Sn2SiGe7C10 in #5, +0.75% shear deformation between [100] and [001] / PBE / mean electron effective mass: 0.35 electron masses
Ca2MgH4As2O10 in P-1 / PBEsol / mean electron effective mass: 0.46 electron masses
Mg4SnSiO8 in #156, under uniaxial strain of +0.5% in the [0001] direction / PBEsol / mean electron effective mass: 0.41 electron masses
AlVO4 in I-4m2 / PBE (remark: doubtful) / mean electron effective mass: 0.44 electron masses
fluorite TiO2 in Fm-3m / PBE / mean electron effective mass: 0.73 electron masses [lab value: TiO2 (anatase, I41/amd): electron mass 1 m_e (approximate)]
GeSi3O8 in #71, +1.5% shear deformation between [010] and [001] / AM05 / mean electron effective mass: 0.40 electron masses
Mg2ScGa3O8 in Cm, +1.5% biaxial strain in the (001) plane / PBE / mean electron effective mass: 0.29 electron masses
Sr2ZrPbO6 in #225 / r2SCAN / mean electron effective mass: 0.38 electron masses
SnC7 in #215, at the lattice parameters of GeC7 / PBE / mean electron effective mass: 0.46 electron masses
Ca2PbF6 in P-3m1 / PBE / mean electron effective mass: 0.75 electron masses
rock-salt NaI / PBEsol+SOC / mean electron effective mass: 0.25 electron masses
YSc2Ga3N6 in #5, ε_biax = +1.5% in the (010) plane / PBEsol / mean electron effective mass: 0.47 electron masses